the RPA on a second structure type (on r2SCAN's orbitals) gives NiSi2 (Fm-3m) a RPA total energy of the rutile-type polymorph relative to this structure of 350 meV per atom and a magnitude of the RPA total-energy difference relative to the rutile phase of 350 meV per atom.
the RPA on a second structure type (on r2SCAN's orbitals) predicts that antifluorite Li2S (Fm-3m) has a RPA total energy of the rutile-type polymorph relative to this structure of 116 meV per atom and a magnitude of the RPA total-energy difference relative to the rutile phase of 116 meV per atom.
the RPA on a second structure type (on r2SCAN's orbitals) gives antifluorite Rb₂O (Fm3̄m) a RPA total energy of the rutile-type polymorph relative to this structure of 73 meV per atom and a magnitude of the RPA total-energy difference relative to the rutile phase of 73 meV per atom.
the RPA on a second structure type (on r2SCAN's orbitals) gives cubic PdIn₂ (Fm3̄m) a RPA total energy of the rutile-type polymorph relative to this structure of 199 meV per atom and a magnitude of the RPA total-energy difference relative to the rutile phase of 199 meV per atom.